Calculated properties

Task: estimate the r2SCAN result for GaMgRhTi (space group F-43m, no. 216).
Answer: max. phonon frequency 370 cm⁻¹, frequency of the uppermost LO branch as q → 0 342 cm⁻¹, mean vibrational frequency 207 cm⁻¹, Debye characteristic temperature from the first moment of the phonon spectrum 397 K, largest frequency gap in the phonon band structure 42 cm⁻¹ and zero-point vibrational energy 38.4 meV/atom